PBEsol gives W3Nb (space group Immm) a volume of 16.1 Å³ per atom.
r2SCAN+D3(BJ)-ATM predicts that InGa3Al2P6 (space group C2) has a volume of 21.0 Å³ per atom.
PBEsol predicts that CaSr3S4 (space group P4/mmm) has a volume of 25.6 Å³ per atom.
HISS gives Li3MgW2Pd18 (space group I4mm) a volume of 14.8 Å³ per atom.